crystal	symmetry	case	theory	remark	result
F⁻-mediated Si–Si scission of SiH<sub>2</sub>(OH)-Si(SiH<sub>3</sub>)(GeH<sub>3</sub>)<sub>2</sub> (a cluster representing SiGe) in aqueous medium	-	3 added explicit waters, c(etchant) = 1 mol/L, along the associative path	ωB97M-V/SMD//B3LYP-D4	this method missed its lab check	contribution of the gas-phase electronic energy to Δ‡G at T = 25 °C -127.2 kJ mol⁻¹; continuum solvation term of the activation Gibbs energy ΔG‡ at 25 °C 111.9 kJ mol⁻¹; zero-point component ΔE<sub>ZPE</sub> of the Gibbs activation energy at 25 °C 8.3 kJ mol⁻¹; thermal contribution to the activation enthalpy (excluding zero-point energy) at 25 °C -0.6 kJ mol⁻¹; entropy correction (-TΔS) to the Gibbs activation energy at 25 °C 56.4 kJ mol⁻¹
orthorhombic ScNiB<sub>4</sub>	Pbam	crystal structure from r2SCAN, cell edges c, a, b in order of increasing length	HSE06 + Boltzmann transport with a constant mean free path	not checked against measurements	transverse orbital magnetoresistance ratio averaged over three axes for field times mean free path of 100 T nm 2.1 %; transverse orbital magnetoresistance ratio averaged over three axes for field times mean free path of 1000 T nm 51 %; longitudinal orbital magnetoresistance Δρ/ρ at Bℓ = 100 T nm, averaged over three axes 1.2 %; longitudinal orbital magnetoresistance Δρ/ρ at Bℓ = 1000 T nm, averaged over three axes 22 %
cubic Ge	Fd-3m	fully relaxed (111)[-1-12] shear deformation	r2SCAN	past the first instability in r2SCAN	stored elastic energy under 24.5% shear deformation 200.4 meV per atom; stored elastic energy under 26.2% shear deformation 224.6 meV per atom; stored elastic energy under 28% shear deformation 248.2 meV per atom
amorphous In-Ga oxide (In:Ga = 1:2)	-	O atom (bonded to 2 In and 1 Ga at 1.86 to 2.21 Å), defect-free, quenched sample 2	LAK on r2SCAN geometries	such values missed their lab check; a learned potential made the glass; the sign means little, as η is near 1	oxygen-17 quadrupolar coupling C_Q 5.48 MHz
(0001) surface of β-Si<sub>3</sub>N<sub>4</sub> with 6.0 OH and 6.0 NH groups per square nanometre	-	tricarbonyl(2,3-dimethylbutadiene)ruthenium adsorbed, 1.50 nm² of surface per supercell	r2SCAN+rVV10	the slab has a lower form	adsorption-induced dipole moment per cell, positive if its positive end points away from the surface 0.31 e Å; ΔE<sub>ZPE</sub> of adsorption 0.02 eV; adsorption entropy ΔS<sub>ads</sub> at 250 °C and 1 bar, harmonic approximation -198 J/(mol K)
a free-standing (100) film of 6 cation layers cut from polar orthorhombic (Pca21) ZrO2	-	polar axis c, 1×2 cell, bare, doped with 2 Y for Zr and 1 O vacancy per 51 Å² cell, dopants in the outermost cation layer	r2SCAN+rVV10	this method missed its lab check; the doped film is only metastable; the doped film is only metastable with the dopants in the middle	segregation energy relative to the middle of the film (negative = favorable) -0.419 eV per Y
Pt (111), bare	-	H2 adsorbed, 1.07 nm² of surface per supercell	transition-state theory on r2SCAN+rVV10	its electronic state is in doubt	log10 of the prefactor of molecular desorption in s⁻¹ at 250 °C 11.1; lg(k<sub>des</sub>/s⁻¹), molecular desorption, T = 150 °C 11.1; lg(k<sub>des</sub>/s⁻¹), molecular desorption, T = 250 °C 11.1; lg(k<sub>des</sub>/s⁻¹), molecular desorption, T = 350 °C 11.1; lg(k<sub>des</sub>/s⁻¹), molecular desorption, T = 450 °C 11.0
Si(100)-(2×1):Cl with one Cl per dimer atom	-	etch step (*O)(*Si)(*SiCl)SiCl + Cl2(g) → (*O)(*Si)SiCl2 + *SiCl2 (Cl2 breaking the Si-Si dimer bond; O inserted in one of its back bonds), simulation box with 1.18 nm² in-plane area	r2SCAN+rVV10	its k-points omit Γ, so the gap may be too wide	calculated thin-slab energy gap before the reaction step, taking surface states into account 1.71 eV; calculated band gap of the thin slab at the transition state, including surface states 1.19 eV
PtF<sub>4</sub> → PtF<sub>3</sub> + F (gas phase)	-	-	ωB97M-V//ωB97X-D3(BJ)	not checked against measurements	bond dissociation energy at 0 K 2.87 eV
antipolar orthorhombic (Pbca) HfO2 with Sr on 3.12% of the cation sites and compensating vacancies on 1.56% of the O sites	-	clamped to the polar phase's (001) plane at +3% biaxial strain, in its own lowest orientation, one quasi-random Hf31SrO63 cell	r2SCAN+rVV10	-	average Bader charge per Sr atom 1.61 e; average Bader charge per Hf atom 2.73 e; average Bader charge per O atom -1.37 e
Ru (0001), bare	-	reaction [C6H6N]* + Ru(C6H6)(chd) → [C6H6N]Ru(C6H6)* + chd (Ru(C6H6)(chd) = (benzene)(1,3-cyclohexadiene)ruthenium) at a full inhibitor layer of aniline (bound by aniline → C6H6N* + ½ H2; 1.9 per nm²), 1.57 nm² of surface per supercell	optB88-vdW//r2SCAN+rVV10	not checked against measurements; a spectator ligand has slipped on or left its metal	ΔE<sub>rxn</sub> (separated reactants → separated products) -0.20 eV
rhombohedral ZnInGaO<sub>4</sub>	R3m	arsenic replacing gallium, ordered cell, neutral defect	PBEsol (partly with r2SCAN force constants) + T-matrix	not checked against measurements; the real, disordered material conducts heat much less well	phonon-scattering resonance frequency f<sub>res</sub> 2.1 THz
gas-phase silyl group transfer between ReF<sub>6</sub> and SiH<sub>4</sub> producing Re(SiH<sub>3</sub>)F<sub>5</sub> and HF	-	-	PW6B95-D3(BJ)//ωB97X-D3(BJ)	not checked against measurements; strong spin-orbit coupling is left out	Δ<sub>r</sub>H(298 K) 45.9 kJ mol⁻¹
gas-phase dissociative ionization e⁻ + Co(MeCp)(CO) → Co(MeCp)⁺ + CO + 2 e⁻	-	-	B2GP-PLYP-D3(BJ)//ωB97X-D3(BJ)	not checked against measurements; spin-contaminated	thermochemical threshold at 0 K 9.02 eV
silicon substituted for one aluminum atom 2.7 Å beneath the aluminum-terminated (110) surface of gamma TiAl	-	reference cell for Miller indices: 4 atoms	RPBE on rescaled rev-vdW-DF2 geometries	the same calculation in rev-vdW-DF2 missed its lab check on pure metals	ΔE<sub>sub</sub> (Si from Si(s), Al to Al(s)) -0.24 eV; E<sub>seg</sub> (vs. equivalent site 5.5 Å deep, negative when this site is preferred) 0.05 eV
OH-terminated amorphous HfO<sub>2</sub> (6.7 OH nm⁻²)	-	HfCl4 adsorbed on a full inhibitor layer of CF3COOH (bound by CF3COOH + OH* → C2O2F3* + H2O; 4.2 per nm²), less one molecule per cell,, 1.19 nm² of surface per supercell	HSE06-D3(BJ)//r2SCAN+rVV10	not checked against measurements; one patch of a glass that a learned potential made	E<sub>ads</sub> of the molecule (negative = bound) -0.79 eV
W at the Σ9 (221)[1-10] symmetric tilt grain boundary in fcc Cu	-	substituting for Cu, 2.61 solute atoms per nm²	PBEsol + Landauer transport	the same calculation in r2SCAN missed its lab check on pure metals' clean boundaries; may not be converged	ΔRA relative to the clean boundary 1.03 fΩ m²; AR 1.28 fΩ m²; average electron reflection coefficient 59.3 %; Landauer conductance per unit area 0.4635 ×10¹⁵ S/m²
reaction 3/2 Co(s) + O2(g) → 1/2 Co3O4(s)	-	-	RPBE//rev-vdW-DF2	not checked against measurements	ΔE<sub>rxn</sub> (electronic) -3.03 eV; reaction free energy at 200 °C with each gas at 1 bar -2.03 eV; reaction free energy at 300 °C with each gas at 1 bar -1.83 eV; reaction free energy at 400 °C with each gas at 1 bar -1.63 eV
amorphous In-Ga-Zn oxide (In:Ga:Zn = 1:1:2)	-	O atom (bonded to 2 In and 2 Zn; 3.12 Å from the defect) at an O vacancy (charge +2; the missing O was bonded to 2 In and 2 Zn; nearest metals Zn at 2.0 Å, In at 2.4 Å, In at 2.4 Å, Zn at 3.0 Å and Ga at 3.4 Å)	HSE06 on r2SCAN geometries	such values missed their lab check; a learned potential made the glass; includes a lasting rearrangement of the glass	oxygen-17 quadrupolar coupling C_Q -3.05 MHz
reactant complex of the gas-phase oxidative addition Rh(acac) + SiH2Cl2 → RhH(SiHCl2)(acac)	-	triplet; acac: acetylacetonate	ωB97X-D3(BJ)	-	r(Rh-Cl) for the shorter additional inter-reactant bond 2.43 Å; MBO(Rh–Cl) for the shorter additional inter-reactant bond 0.52; r(Rh-Cl) for the longer additional inter-reactant bond 2.57 Å; bond order (Mayer) of the longer extra rhodium–chlorine bond joining the two reactants 0.37; sum of Hirshfeld charges on the atoms of the first reactant 0.06 e; net spin population on the first reactant fragment 1.88
bixbyite In<sub>2</sub>O<sub>3</sub>	-	vacancy-mediated yttrium diffusion on the indium sublattice, path: the lowest for long-range travel, charge -3	HSE06	a rival form or path lies close; not checked against measurements	minimum eigenvalue of ΔP<sub>ij</sub> = P<sub>ij</sub>(saddle) − ⟨P<sub>ij</sub>(ground state)⟩, averaged over orientations, P being the elastic dipole tensor (positive for expansion) -10.6 eV; middle principal value of the elastic dipole difference between the transition state and the orientational average of the ground state, positive for expansion 0.5 eV; ΔP<sub>max</sub>, largest principal elastic dipole of the transition state after subtracting the orientation-averaged ground-state dipole (positive for dilatation of the crystal) 9.4 eV
Gd-substituted wurtzite GaN (50% cation-site substitution)	-	fully relaxed, single Ga<sub>24</sub>Gd<sub>24</sub>N<sub>48</sub> SQS, single domain	PBEsol	not checked against measurements	piezoelectric modulus e<sub>33</sub> 2.23 C/m²; piezoelectric modulus e<sub>31</sub> -0.62 C/m²; piezoelectric modulus e<sub>15</sub> -0.19 C/m²; e<sub>31</sub>,f -2.12 C/m²
amorphous In-Zn oxide (In:Zn = 1:2)	-	Zn atom (bonded to 5 O; 3.29 Å from the defect) at interstitial H (charge -1; as H on metal; nearest metals Zn at 1.6 Å, In at 2.0 Å, Zn at 2.3 Å, Zn at 2.8 Å and In at 3.3 Å)	r2SCAN	not checked against measurements; a learned potential made the glass; usually not the lowest form at this charge; without the cell's charged background, about 0.2 eV higher per unit of positive charge; with the core hole its sign may differ	initial-state Zn 1s core-level binding energy shift relative to the Zn average in the defect-free film -0.67 eV; initial-state ΔBE(Zn 1s) vs. the same atom without the defect 0.04 eV
monoclinic YAl<sub>3</sub>N<sub>4</sub>	Cm	silicon replacing nitrogen, ordered-alloy cell, site 2a, Al coordination number 4, mean interatomic distance to these Al atoms 2.02 Å	HSE06	this charge state isn't settled	nearest-neighbour Si–N distance, charge state +5 1.73 Å; off-centre displacement of the Si atom at charge +5 1.84 Å; nearest-neighbour Si–N distance, charge state +4 1.74 Å; off-centre displacement of the Si atom at charge +4 1.91 Å; nearest-neighbour Si–N distance, charge state +2 1.75 Å; off-centre displacement of the Si atom at charge +2 0.29 Å
free pair of neutral scandium and tin atoms	-	lowest electronic state found, classical scattering, repulsive part of the potential, vs. center-of-mass energy	scalar-relativistic MP2	not checked against measurements	diffusion cross section at 100 eV 4.65 Å²; diffusion cross section at 300 eV 2.76 Å²; diffusion cross section at 1000 eV 1.43 Å²; diffusion cross section at 3000 eV 0.723 Å²
capture of a free electron by vapor-phase MoO<sub>2</sub>(NH<sub>2</sub>) with dissociation to MoO<sub>2</sub>⁻ + NH<sub>2</sub>	-	-	CCSD(T)//ωB97X-D3(BJ)	not checked against measurements; some of this molecule's thresholds have a large triples correction	thermochemical threshold at 0 K 2.19 eV
gas-phase reaction HfI4 + SiCl(OSiH3)3 → HfClI3 + SiI(OSiH3)3	-	second reactant: a molecular model of a chloride; surface modeled: silica	ωB97M-V//ωB97X-D3(BJ)	not checked against measurements; another of the model's groups binds in the highest saddle, which may lie too low	activation enthalpy at 298 K relative to the separated reactants on the singlet surface 52.1 kJ mol⁻¹
0.5 ML O(3-fold hollow)/Mo(110)-(2×1)	-	I atom (bonded to Hf, and to 3 Mo of the surface) of intact adsorbed HfI4, surface coverage 0.89 nm⁻²	r2SCAN+rVV10	-	r(I-Hf) 3.00 Å; min. I-Mo bond length (to surface) 2.93 Å; maximum I–Mo bond distance to the substrate 3.20 Å; height along the surface normal, measured from the adsorbate-free slab's topmost heavy atom 1.5 Å
a-In-Ga-O (In:Ga = 3:1) containing an O_i defect	-	at a site where it rests at charge 0 as a peroxide ion, with O bonded to In at 2.11 Å, In at 2.13 Å, and O bonded to In at 2.12 Å, Ga at 2.14 Å, Fermi level at the conduction band minimum, against ½O2	HSE06 (relaxed in HSE06)	a learned potential made the glass; not checked against measurements, and a related check on crystals missed; one site in one model; includes a lasting rearrangement of the glass	E<sub>form</sub>, charge state 0 1.09 eV
α-GaN	-	missing nitrogen atom complexed with phosphorus replacing nitrogen, charge +3, atom: Ga with 2 N at 1.85 Å and 1 P at 2.17 Å, 2.2 Å from the defect	r2SCAN ΔSCF	such values missed their lab check, which had only other elements	E<sub>B</sub>(Ga 2p) − E<sub>B</sub>(Ga 2p, perfect crystal) 1.73 eV; initial-state Ga 2p binding-energy shift with respect to the pristine crystal 2.14 eV; ΔE<sub>B</sub>(Ga 2p) due to final-state effects (vs. the pristine host) -0.41 eV
hexagonal Ti<sub>2</sub>AlC	P6<sub>3</sub>/mmc	silicon interstitial	optB86b-vdW on r2SCAN geometries	not checked against measurements	solution energy of Si relative to bulk Si 0.08 eV
P21/c Hf<sub>0.5</sub>Zr<sub>0.5</sub>O<sub>2</sub> with 3.12% of the cations replaced by Mg, charge-balanced by O vacancies at 1.56% site concentration	-	epitaxial constraint: polar phase (001), biaxial strain 0%, orientation of lowest energy for this phase, 1 SQS, Zr<sub>16</sub>Hf<sub>15</sub>MgO<sub>63</sub>	r2SCAN+rVV10	-	average Bader charge per Mg atom 1.77 e; average Bader charge per Hf atom 2.72 e; average Bader charge per Zr atom 2.68 e; average Bader charge per O atom -1.36 e